Computed values

When B₇N₆As (space group R3m, rhombohedral) is calculated with HSE, the volume is 7.2 Å³ per atom. We ran HISS on La4O (space group Pm-3m) (-2.4% biaxial strain in the (110) plane) and found that its lowest optical phonon at the zone centre (negative if imaginary) is 69.72 cm⁻¹. When Mg₄SSe₂Te (space group P4̄m2, tetragonal) (-1.6% uniaxial deformation along [110]) is calculated with r2SCAN0, the calculated smallest direct gap is 3.938 eV. We ran PBEsol+DMFT on Ta₄Nb₃ (space group P6/mmm, hexagonal) and found that its largest lasting moment of a d shell in the paramagnet is 0.094 μB, its largest instantaneous moment of a d shell is 1.720 μB and its mass enhancement of the quasiparticles is 1.029. We ran r²SCAN on manganese hexafluorozirconate (MnZrF₆) (space group R3̄, rhombohedral) (in the unit cell of MnVF₆) and found that its largest spin moment on one atom is 4.383 μB. When PtPd2 (space group P-3m1) (+3% biaxial strain in the (0001) plane, other dimensions held) is calculated with HSE12s (remark: without LO-TO splitting), the top optical phonon is 169 cm⁻¹. We ran HSE on Ra2LuBiO6 (space group Fm-3m) and found that its calculated band gap is 3.14 eV. When K₂PbSnP₂ (space group P3m1, trigonal) is calculated with HSE12s, the calculated band gap is 1.04 eV.